Calculated properties

Formula & Space group & Theory & Result \\
\hline
KEu$_{2}$CuS$_{6}$ & #70 & DFT-HSE06 & calculated least direct gap 0.49 eV \\
La3Te2S & P-3m1 & r²SCAN+rVV10 & absorption of a small sphere in water (400 to 700 nm) 22 μm²/μm³; absorption of a small sphere in water (700 to 1350 nm) 21 μm²/μm³ \\